DFT results

BiCuOS (P4/nmm) | the study of doping limits (r2SCAN, against HSE06's band edges) | p-type doping limit above the valence-band top -0.25 eV | n-type doping limit below the conduction-band bottom 0.60 eV
monoclinic Hg$_3$SeS$_2$ (Cc) | the study of doping limits (r2SCAN+rVV10, against HSE06's band edges) | p-type doping limit above the valence-band top 0.06 eV
orthorhombic HgAlPSe (Pca2$_1$) | the study of doping limits (r2SCAN+rVV10, against HSE06's band edges) | p-type doping limit above the valence-band top 0.91 eV | n-type doping limit below the conduction-band bottom 0.63 eV | lower doping limit 0.63 eV
tetragonal Ba$_3$SnS$_5$ (P4/ncc) | the study of doping limits (r2SCAN+rVV10, against HSE06's band edges) | p-type doping limit above the valence-band top 0.65 eV | n-type doping limit below the conduction-band bottom 0.92 eV
KAc3GeTe3 (I4132) | the study of doping limits (r2SCAN+rVV10, against HSE06's band edges) | p-type doping limit above the valence-band top 0.74 eV | n-type doping limit below the conduction-band bottom -0.85 eV
monoclinic K$_2$SrCu$_2$Ge$_2$Se$_6$ (C2) | the study of doping limits (r2SCAN+rVV10, against HSE06's band edges) | p-type doping limit above the valence-band top 0.82 eV | n-type doping limit below the conduction-band bottom 1.00 eV | lower doping limit 0.82 eV
monoclinic Zn$_4$PSeSCl (Pc) | the study of doping limits (r2SCAN, against HSE06's band edges) | p-type doping limit above the valence-band top 1.08 eV | n-type doping limit below the conduction-band bottom 1.13 eV | lower doping limit 1.08 eV
tetragonal MgAl$_2$GeP$_4$ (I-42m) | the study of doping limits (r2SCAN, against HSE06's band edges) | p-type doping limit above the valence-band top 1.06 eV | n-type doping limit below the conduction-band bottom 0.45 eV | lower doping limit 0.45 eV
CsGaSe$_2$-mC64 | the study of doping limits (r2SCAN+rVV10, against HSE06's band edges) | p-type doping limit above the valence-band top -0.33 eV | n-type doping limit below the conduction-band bottom 0.04 eV
trigonal Ra$_2$BaTe$_3$ (P-3m1) | the study of doping limits (r2SCAN, against HSE06's band edges) | p-type doping limit above the valence-band top -0.24 eV | n-type doping limit below the conduction-band bottom -1.20 eV | higher doping limit -0.24 eV
monoclinic Na$_5$IO$_6$ (C2/m) | the study of doping limits (r2SCAN, against HSE06's band edges) | p-type doping limit above the valence-band top 0.80 eV | n-type doping limit below the conduction-band bottom -0.27 eV
hexagonal Na$_3$As (P6$_3$cm) | the study of doping limits (r2SCAN, against HSE06's band edges) | p-type doping limit above the valence-band top -0.03 eV | n-type doping limit below the conduction-band bottom -1.00 eV
hexagonal Be$_4$Se$_3$S (P6$_3$mc) | the study of doping limits (r2SCAN, against HSE06's band edges) | p-type doping limit above the valence-band top -0.70 eV | n-type doping limit below the conduction-band bottom 1.08 eV
orthorhombic InGaTe$_2$ (Pbca) | the study of doping limits (r2SCAN+rVV10, against HSE06's band edges) | p-type doping limit above the valence-band top -0.87 eV | n-type doping limit below the conduction-band bottom -0.08 eV
rhombohedral MgCN$_2$ (R-3m) | the study of doping limits (r2SCAN, against HSE06's band edges) | p-type doping limit above the valence-band top 1.18 eV | n-type doping limit below the conduction-band bottom 0.84 eV
cubic Mg$_6$CdZnO$_8$ (Fm-3m) | the study of doping limits (r2SCAN, against HSE06's band edges) | p-type doping limit above the valence-band top -0.44 eV | n-type doping limit below the conduction-band bottom 1.20 eV
monoclinic Na$_2$HfNbSi$_2$O$_8$(PO$_4$) (Cc) | the study of doping limits (r2SCAN, against HSE06's band edges) | p-type doping limit above the valence-band top 2.61 eV
orthorhombic ZnSn$_2$O$_5$ (Cmcm) | the study of doping limits (r2SCAN, against HSE06's band edges) | p-type doping limit above the valence-band top 1.46 eV | n-type doping limit below the conduction-band bottom -0.81 eV
orthorhombic PrYSiO$_4$Te (Pbcm) | the study of doping limits (r2SCAN, against HSE06's band edges) | p-type doping limit above the valence-band top -0.01 eV | n-type doping limit below the conduction-band bottom 1.12 eV
rhombohedral DyZnAsO (R-3m) | the study of doping limits (r2SCAN, against HSE06's band edges) | p-type doping limit above the valence-band top -1.08 eV | n-type doping limit below the conduction-band bottom 0.57 eV
HfSe2Cl2 (C2/m) | the study of doping limits (r2SCAN+rVV10, against HSE06's band edges) | p-type doping limit above the valence-band top -0.67 eV | n-type doping limit below the conduction-band bottom -0.02 eV
monoclinic MgCd$_2$ZnS$_4$ (Pc) | the study of doping limits (r2SCAN, against HSE06's band edges) | p-type doping limit above the valence-band top 0.11 eV | n-type doping limit below the conduction-band bottom -0.33 eV
GaAlTe2 (Cm) | the study of doping limits (r2SCAN+rVV10, against HSE06's band edges) | p-type doping limit above the valence-band top -0.37 eV
cubic Ge$_6$Si$_3$P$_4$S$_{12}$ (P-43m) | the study of doping limits (r2SCAN, against HSE06's band edges) | p-type doping limit above the valence-band top 1.02 eV | n-type doping limit below the conduction-band bottom 0.96 eV